Task: estimate the HSE12 result for ordered CdSiSb1.5As0.5 in C2, #5.
Answer: hole effective mass (harmonic mean over directions) 0.141 m_e